Compound, Case, Functional, Remark, Integrated spin density in charge state 0 [μB], Shortest C-C distance across the vacancy in charge state 0 [angstrom]
a Si vacancy near the interface of SiO2 on the polar faces of 4H-SiC (model 4), "1.3 Å into the 4H-SiC from interface 2, the C face, (000-1), of 4H-SiC against SiO2, at a site bonded to 4 C", HSE06, one site in one model; the defect moves or rebonds away from this site; its rebonding leaves an atom further out short of a bond, 0.00, 1.59